DFT results

DFT (PBEsol) gives Al1 C1 Fe1 Ni2 in P4/mmm, tetragonal a net magnetic moment μ of 0.15 Bohr magnetons per atom.